Simulation summary

According to r2SCAN, lithium strontium orthosilicate (Li₂SrSiO₄) (space group I4̄2m, tetragonal) has a theoretical density of 3.62 g/cm^3 and a crystal binding energy relative to isolated atoms of 5.51 eV/atom.
According to r2SCAN+rVV10, WOI₃ (space group P4₂/mnm, tetragonal) has an E_f of -0.77 eV/atom.
According to r2SCAN+U, CaCrF6 (space group R-3) (element: Li) has a calculated electronic band gap with the voids filled by Li atoms of 4.19 eV.
At the PBE level, Al₂Ti₃B₄N₃ (space group P3̄m1, trigonal) shows an E_f of -1.16 eV/atom.